| formula | space group | system | functional | remark | lowest plasmon energy ħω_p (highest-conductivity or averaged polarization) [eV] |
|---|---|---|---|---|---|
| Pt₃Ga₅Si | P3m1 | - | r2SCAN, for the best-conducting or the mean polarisation | above a zero of ε1 at 2.71 eV that is too damped to count | 16.31 |
| HgI₃ | Pmmn | - | r2SCAN+D4, for the best-conducting or the mean polarisation | - | 1.79 |
| SrTiTa2S6 | P-31m | - | r2SCAN, for the best-conducting or the mean polarisation | - | 18.81 |
| CaW₂B₆ | Immm | - | r2SCAN, for the best-conducting or the mean polarisation | - | 20.96 |
| LiCuAl | P63/mmc | wavelength: 250, thickness: 10 | PBEsol, for the best-conducting or the mean polarisation | - | 13.72 |
| KBi | Pmma | wavelength: 1550, thickness: 10 | r2SCAN, for the best-conducting or the mean polarisation | above a zero of ε1 at 0.90 eV that is too damped to count | 3.61 |
| CaYPt₂ | Fm3̄m | - | r2SCAN, for the best-conducting or the mean polarisation | above a zero of ε1 at 3.19 eV that is too damped to count | 10.92 |
| Y₄HgTe₃ | Pm3̄m | - | r2SCAN+rVV10, for the best-conducting or the mean polarisation | - | 15.59 |
| ScCu₂ | I4/mmm | - | r2SCAN+rVV10, for the best-conducting or the mean polarisation | - | 12.99 |
| SrIn₂Sn | P4/mmm | - | r2SCAN, for the best-conducting or the mean polarisation | - | 11.84 |
| FeB-type YNi | Pnma | - | r2SCAN, for the best-conducting or the mean polarisation | - | 8.36 |
| Li₂NiGe₃ | P6₃/mmc | wavelength: 155, thickness: 10 | r2SCAN, for the best-conducting or the mean polarisation | above a zero of ε1 at 0.56 eV that is too damped to count | 16.12 |
| GeSbTe₂ | R3̄m | - | r2SCAN, for the best-conducting or the mean polarisation | - | 5.93 |
| MgPd2Sn | Fm-3m | wavelength: 633, thickness: 10 | PBEsol, for the best-conducting or the mean polarisation | - | 2.12 |
| PtTe₂ | P3̄m1 | - | r2SCAN, for the best-conducting or the mean polarisation | - | 19.24 |
| BaNiP | P6₃/mmc | - | r2SCAN+rVV10, for the best-conducting or the mean polarisation | - | 11.57 |
| YNiSi₃ | Cmmm | - | r2SCAN, for the best-conducting or the mean polarisation | above a zero of ε1 at 1.17 eV that is too damped to count | 17.36 |
| YGa₃ | Pm3̄m | - | r2SCAN, for the best-conducting or the mean polarisation | - | 14.22 |
| Pt₂Au₃Al₁₀ | Immm | - | r2SCAN, for the best-conducting or the mean polarisation | - | 2.66 |
| PdTl₂ | Fm3̄m | - | r2SCAN, for the best-conducting or the mean polarisation | - | 9.83 |
| TiTeSe | P3̄m1 | - | r2SCAN, for the best-conducting or the mean polarisation | - | 6.39 |
| HfSb | Cmcm | - | r2SCAN, for the best-conducting or the mean polarisation | - | 17.80 |
| SrSbI | P4/nmm | - | r2SCAN+rVV10, for the best-conducting or the mean polarisation | - | 2.48 |
| AuCdSb | F4̄3m | - | r2SCAN, for the best-conducting or the mean polarisation | - | 10.88 |